Calculated properties

germanium carbide, 2D sheet, parallel-stacked bilayer with C in the hollow position / LDA (remark: doubtful) / conduction band minimum below the vacuum level 3.42 eV
VS2, sheet, two layers, turned 180°, S over a hollow / PBEsol / magnetic moment 0.26 Bohr magnetons per atom